Task: estimate the HSE06 hybrid DFT result for La on Hf's site next to Ta on Hf's site in HfO2 (space group Pca21) (charge +1, spin 1/2, about C1 symmetry, nucleus: Hf with 7 O at 2.03 to 2.28 Å, 4.0 Å from the atom with the most spin) (remark: a lower, rearranged state exists; the electron may be partly the host's own; the isotropic part lacks core polarization).
Answer: isotropic ¹⁷⁷Hf hyperfine coupling a 13.6 MHz and axial ¹⁷⁷Hf hyperfine coupling b (A∥ = a + 2b) 4.99 MHz